Calculated properties

At the transition-state theory on r2SCAN+rVV10 level, the reaction Mo(cht)(CO)3 → C10H7MoO3* + H* (by C-H scission, on the surface's metal atoms; Mo(cht)(CO)3 = tricarbonyl(cycloheptatriene)molybdenum) at a full inhibitor layer of bis(dimethylamino)dimethylsilane (bound by SiMe2(NMe2)2 → SiC4H12N* + C2H6N*; 1.1 per nm²) on pristine (100) surface of TiN (cell footprint 1.78 nm², gas pressure set to 10 Pa) (remark: not checked against measurements; with estimated vibrations) shows a log10 of the forward prefactor in s⁻¹ at 250 °C, with the adsorbed state as the initial state of 13.1.